Task: estimate the DFT (r2SCAN) result for orthorhombic Cl4 Eu1 La3 O4 (space group Pmm2).
Answer: energy of formation -3.35 eV per atom

Q: What does DFT (r2SCAN) give for tetragonal Mo4 Zr3 (space group I4/mmm)?
A: The energy of formation is -0.02 eV per atom.

Task: estimate the DFT (r2SCAN) result for hexagonal Co5 Mo1 (space group P-62m).
Answer: energy of formation 0.17 eV per atom

Q: What does r²SCAN+rVV10 give for orthorhombic dilead trioxide (Pb<sub>2</sub>O<sub>3</sub>) (space group Cmcm)?
A: The energy of formation is -1.14 eV per atom.
In the lab, Pb2O3 (P21/c) shows a formation enthalpy of -491.7 kJ/mol (298 K).